N vacancy close to the GaN(0001)/Al$_2$O$_3$ interface, 6.2 Å into the GaN from interface 2, the N face, (000-1), of GaN against Al2O3, at a site bonded to 4 Ga, Fermi level at the VBM of GaN, against N2 molecules; r2SCAN (remark: one site in one model; not checked against measurements); formation energy, charge state +3 2.19 eV; formation energy, charge state +2 2.04 eV; formation energy, charge state +1 1.88 eV; formation energy, charge state 0 4.22 eV; formation energy, charge state -1 6.74 eV
interstitial H near the interface of pseudomorphic Al0.25Ga0.75N on GaN(0001), 2.7 Å into the GaN from interface 1, the Ga face, (0001), of GaN against Al0.25Ga0.75N, bonded to 1 Ga + 1 N at charge +1, bonded to 3 Ga at charge -1, Fermi level at the VBM of GaN, against H2 molecules; HSE06 (remark: one site in one model; not checked against measurements); formation energy, charge state +1 -0.68 eV; formation energy, charge state 0 3.02 eV; formation energy, charge state -1 5.03 eV
the second transition state in the aqueous cleavage of the Si-Si bond of SiH(OSiH3)2-SiH3 (a cluster model of silicon's native oxide) by water, 3 further explicit waters, in pure water, associative path; at this point: Si-Si breaks; B3LYP-D4/C-PCM; distance between the central Si and the leaving Si 3.034 Å; magnitude of the imaginary frequency ν‡ 119 cm^-1
YIrGe (space group Pnma), r2SCAN structure, axes b < a < c; LAK; Fermi velocity averaged over the Fermi surface 4.25 ×10⁵ m/s
dissociation of adsorbed SiCl$_2$N(CH$_3$)$_2$ into adsorbed SiClN(CH$_3$)$_2$ and an adsorbed Cl atom on Si-terminated IrSi(011) (axes b < a < c); optB88-vdW//rev-vdW-DF2 (remark: the same calculation in rev-vdW-DF2 missed its lab check); intrinsic activation energy of the surface step, from the adsorbed reactant 0.34 eV
wurtzite-type Al$_{0.75}$Sc$_{0.25}$N containing O at 6.25% of anion sites and charge-balancing cation vacancies at 2.08% of cation sites, (0001) film, ε$_{xx}$ = ε$_{yy}$ = +3%, single SQS cell (Al$_{35}$Sc$_{12}$N$_{45}$O$_3$); r2SCAN (remark: the same calculation in r2SCAN+rVV10 missed its lab check); ordinary component of the high-frequency dielectric tensor, E ⊥ c 4.71; ε$_{zz}$^∞ (z ∥ c) 4.88
(0001) surface of β-Si$_3$N$_4$ terminated by F (6.0 nm⁻²) and NH (6.0 nm⁻²), etch step (*N)2SiF2 + HF(g) → (*N)SiF3 + *NH (HF breaking the Si-N back bond; once the site has reacted with 1 HF; the site also has a dative bond to *NH2), simulation box with 1.50 nm² in-plane area; rev-vdW-DF2//r2SCAN+rVV10 (remark: r2SCAN+rVV10 missed its lab check on barriers); saddle-point energy relative to the separated-reactant asymptote 0.59 eV
clean GaAs(001)-β2(2×4), neutral Si atom on Ga's site, slab model with a 2.55 nm² lateral cell; rev-vdW-DF2//r2SCAN+rVV10 (remark: r2SCAN+rVV10 missed its lab check; includes a rearrangement of the surface; the reference has a trapped carrier, so it depends on that one's depth); E(layer 4) − E(layer 6) -0.19 eV
H-terminated Si(001)-(2×1), reaction GeH3SiH3(g) + H* → SiH3* + GeH4(g) (exchange with a surface group; the two bonds swap partners) at a surface Ge atom next to Ge, simulation box cross-sectional area: 2.36 nm2; r2SCAN+rVV10; newly formed Si–Ge bond distance in the final state 2.37 Å
(101) surface of α-cristobalite SiO$_2$ with a single-silanol density of 4.9 nm⁻², N atom (in H4NSi; bonded to 2 H and Si; accepting an H bond from O) of the adsorbed product of the step O-SiH2(NEt2)* + NH3 → O-SiH2(NH2)* + HNEt2 (earlier: SiH2(NEt2)2 binds at O-H and loses NEt2 as HNEt2), surface concentration Γ = 0.61 nm⁻²; r2SCAN ΔSCF on r2SCAN+rVV10 geometries (remark: not checked against measurements; the product may have lower forms); ΔBE(N 1s) vs. gas-phase NH$_3$ (reference N bonded to 3 H) -0.63 eV; N 1s initial-state shift vs. N bound to 3 H in NH$_3$(g) 1.09 eV; final-state contribution to the N 1s core-level shift relative to N bonded to 3 H in gas-phase NH$_3$ -1.72 eV
beta-gallium oxide (space group C2/m), bromine replacing oxygen, ground-state structure at each charge state q; DD-r2SCAN (remark: not checked against measurements); relaxation volume (charge state +1, electron reservoir at the VBM) 13.2 Å^3; relaxation volume in charge state +1 with the Fermi level at the conduction band minimum 20.4 Å^3; sensitivity of the defect formation energy to biaxial tensile strain in the (001) plane, charge state +1, electron chemical potential at the VBM -148 meV/%; formation energy change per unit tensile strain under [100] uniaxial stress, q = +1, E$_F$ at the valence band maximum -21 meV/%
Mo (space group Im-3m), off-center H on Mo's site; PBEsol + defect scattering theory; Δρ$_0$/c in the dilute limit 5.01 μΩ cm per at.%
adsorbed O$_2$ on clean Cu$_2$O(111), intact molecule, surface coverage 0.81 nm^-2; r2SCAN+rVV10 (remark: not checked against measurements); adsorption energy, defined as E(adsorbate/surface) − E(surface) − E(free adsorbate) -0.89 eV
polar orthorhombic HfO$_2$ (space group Pca2_1) with 6.25% of the cations replaced by Sc and 6.25% by Ta, no applied stress, one quasirandom Hf$_{28}$Sc$_2$Ta$_2$O$_{64}$ supercell, single-domain homogeneous reversal by way of the T phase (P4_2/nmc); PBEsol (remark: the same calculation in r2SCAN+rVV10 missed its lab check; real films switch at far lower fields); intrinsic coercive field from the maximum slope of the switching path, forward 17.4 MV/cm; intrinsic coercive field from max. dE/dP along the path, backward switching 19.1 MV/cm
wurtzite-structure ZnO with 8.33% of its cation sites occupied by Ca, (0001) film, biaxial strain ε = -1%, one Zn$_{44}$Ca$_4$O$_{48}$ quasirandom cell, no domain walls; PBEsol (remark: the same calculation in r2SCAN+rVV10 missed its lab check); piezoelectric charge constant d$_{33}$,f of a clamped film, perpendicular to the film plane 5.96 pm/V
gas-phase dissociative ionization e⁻ + ZrCl3(NMe2) → ZrCl2(NMe2)⁺ + Cl + 2 e⁻; PBE0-D3(BJ)//ωB97X-D3(BJ) (remark: not checked against measurements); E$_{th}$ (thermochemical, 0 K) 11.74 eV
HCOOH* → HCOO* + H* on Ir(111); rev-vdW-DF2 (remark: this method missed its lab check); intrinsic activation energy of the surface step, from the adsorbed reactant 0.39 eV; transition-state energy relative to the gas-phase reactant -0.35 eV
the gas-phase abstraction SiH2Cl2 + SiCl3 → SiH2Cl + SiCl4; ωB97X-D3(BJ); Si-Cl distance (new bond, second product) 2.02 Å; BO_Mayer(Si–Cl) of the new bond in product 2 1.25; Hirshfeld charge on Si in the second product 0.34 e
amorphous In-Ga-Zn oxide (In:Ga:Zn = 2:1:1), In atom (neighbours O at 2.10, 2.12, 2.12, 2.23, 2.42 and 2.52 Å; nearest metal Zn at 3.27 Å; 3.18 Å from the defect) at interstitial H (charge +1; as a hydroxyl; nearest metals Zn at 2.5 Å, In at 2.7 Å, In at 2.8 Å, In at 3.2 Å and In at 3.2 Å); HSE06 on r2SCAN geometries (remark: such values missed their lab check, which had only other elements; a learned potential made the glass); indium-115 quadrupolar coupling C_Q -135 MHz; η$_Q$ 0.76
polar orthorhombic (Pca21) HfO$_2$, coherent with the (101) plane of the polar phase at +2% biaxial strain, in its own most stable orientation; r2SCAN+rVV10; cell volume normalized per cation site 33.87 Å^3; mean of the two in-plane normal stresses (positive in tension) 7.4 GPa
amorphous TiO2 with 4.1 OH per nm², reaction [C6H6N]* + MoCl5 → Cl* + [C6H6N]MoCl4 at a full inhibitor layer of aniline (bound by aniline + OH* → C6H6N* + H2O; 2.7 per nm²), 1.46 nm² cell, gas at 10 Pa; transition-state theory on HSE06-D3(BJ)//r2SCAN+rVV10 (remark: not checked against measurements; from a constrained structure, not a true saddle; in the adsorbed product the ligand only bridges to the surface; its electronic state is in doubt; one patch of a glass that a learned potential made; the products lie above the transition state; with estimated vibrations); log10 of net reaction events per site per second at 250 °C, disregarding competing reactions 4.1; log10 of net reaction events per site per second at 400 °C, disregarding competing reactions 4.1; log10 of net reaction events per site per second at 550 °C, disregarding competing reactions 4.0
InGaZnO$_4$ quenched into the amorphous state at 3 K ps⁻¹, In atom (bonded to 6 O at 2.05 to 2.30 Å), undefected host, quenched structure no. 4; r2SCAN (remark: such values missed their lab check, which had only other elements; a learned potential made the glass); indium-115 quadrupolar coupling C_Q -110 MHz; η$_Q$ 0.88
amorphous InGaZnO_x (In/Ga/Zn molar ratio 5/1/3), O atom (bonded to 3 In and 1 Zn; 2.57 Å from the defect) at an O vacancy (charge +2; the missing O was bonded to 3 In and 1 Ga; nearest metals In at 2.3 Å, In at 2.3 Å, Ga at 2.5 Å, In at 2.6 Å and In at 3.4 Å); r2SCAN (remark: such values missed their lab check; a learned potential made the glass); ¹⁷O quadrupolar coupling constant C_Q 4.17 MHz; η$_Q$ 0.21
one Rh atom filling a single Mo vacancy 3.1 Å beneath the Si-terminated (112) facet of tetragonal-phase MoSi$_2$; BEEF-vdW on rescaled rev-vdW-DF2 geometries (remark: the same calculation in rev-vdW-DF2 missed its lab check on pure metals); substitution energy of Rh for Mo relative to bulk Rh and bulk Mo 0.22 eV; ΔE$_{seg}$ (this site minus the equivalent site at 5.0 Å depth) -0.27 eV